Simulation summary

Cu [Fm-3m, no. 225], B atoms dispersed at random in the lattice interstices, concentration of 2.9 per 100 host sites, no thermal vibrations, isotropic average | r2SCAN + Kubo-Greenwood on PBEsol geometries (remark: not checked against measurements) | residual electrical resistivity 12.4 μΩ cm | residual resistivity per unit defect concentration 4.3 μΩ cm per % of sites
Al [Fm-3m, no. 225], P randomly substituted for Al, concentration of 5.8 per 100 host sites, no thermal vibrations, isotropic average | r2SCAN + Kubo-Greenwood on PBEsol geometries (remark: not checked against measurements) | residual electrical resistivity 13.3 μΩ cm | residual resistivity per unit defect concentration 2.3 μΩ cm per % of sites
YAl2 [Fd-3m, no. 227], Y lattice sites left vacant at random, c = 5.9/100 per lattice site, or 18% relative to Y sites only, static ions, directional average | PBEsol + Kubo-Greenwood (remark: not checked against measurements) | residual electrical resistivity 106 μΩ cm | residual resistivity per unit defect concentration 18 μΩ cm per % of sites
amorphous-phase W80P20, melt-quench model, fixed atomic positions | r2SCAN + Kubo-Greenwood on PBEsol geometries (remark: this method missed its lab check on glasses; a learned potential made the glass) | ρ_0 149 μΩ cm
AlNi [Pm-3m, no. 221], C atoms dispersed at random in the lattice interstices, 6.1 for every 100 lattice sites, starting position chosen with an ML potential, no atomic motion, mean over directions | LDA + Kubo-Greenwood on PBEsol geometries (remark: not checked against measurements; the interstitials may not be on their most stable site; another site could change it twofold or more; many interstitials left their starting site) | residual electrical resistivity 86.2 μΩ cm | residual resistivity per unit defect concentration 14 μΩ cm per % of sites
TiSi [Pnma, no. 62], Ti lattice sites left vacant at random, c = 6.2/100 per lattice site, or 12% relative to Ti sites only, static ions, directional average | PBEsol + Kubo-Greenwood (remark: not checked against measurements; may be somewhat high, as the method gives the perfect crystal a resistivity too; the host has few or slow carriers, so it may be off severalfold) | residual electrical resistivity 180 μΩ cm | residual resistivity per unit defect concentration 29 μΩ cm per % of sites
Mo [Im-3m], randomly placed interstitial O atoms, 12.0 per 100 lattice sites, atoms at rest, averaged over directions | LDA + Kubo-Greenwood on PBEsol geometries (remark: not checked against measurements) | residual electrical resistivity 72.7 μΩ cm | residual resistivity per unit defect concentration 6.1 μΩ cm per % of sites
HfN [Fm-3m, no. 225], H randomly substituted for N, c = 5.8/100 per lattice site, or 12% relative to N sites only, static ions, directional average | LDA + Kubo-Greenwood on PBEsol geometries (remark: not checked against measurements) | residual electrical resistivity 64.8 μΩ cm | residual resistivity per unit defect concentration 11 μΩ cm per % of sites